Compound; Symmetry; System; Functional; Valence band maximum below the vacuum level [eV]
Nb3AgO8; No. 72; (110) facet, top layer 3 O, then Ag2Nb2, from the bulk band edges; HSE06; 6.86